ordered Hf0.5Zr0.5O2 in Pc, +0.5% strain applied along the [001] axis
functional: PBE
cell volume per atom: 11.5 Å^3/atom

Bi2RuTiO6 in R-3
functional: HSEsol
calculated minimum direct energy gap: 1.650 eV